## NbW<sub>2</sub>S<sub>5</sub>Se in P3m1, no. 156
r2SCAN+rVV10 results
theoretical band gap: 0.00 eV

## LiAgIn<sub>2</sub>Se<sub>4</sub> in I-4, no. 82, biaxial ε<sub>∥</sub> = +1%, (100) plane
PBEsol results
directionally averaged hole effective mass (harmonic mean): 0.281 m₀
total energy per atom referenced to zero strain: 0.630 meV atom⁻¹
average in-plane normal stress (+ tensile, − compressive): 0.378 GPa

## Ba3Zn2Sn4 in C2/m, -1% biaxial strain in the (001) plane
r²SCAN results
unit-cell edge length a: 12.99 Å
lattice parameter b: 4.673 Å
unit cell dimension c: 9.653 Å
calculated density: 5.799 g cm⁻³
mean nearest-neighbour distance: 2.955 Å
d<sub>min</sub>(Sn–first shell): 2.622 Å

## Cu<sub>2</sub>SiSeS<sub>2</sub> in Cc, no. 9
r²SCAN results
lowest ω<sub>opt</sub>(Γ) (< 0 if imaginary): 65.04 cm^-1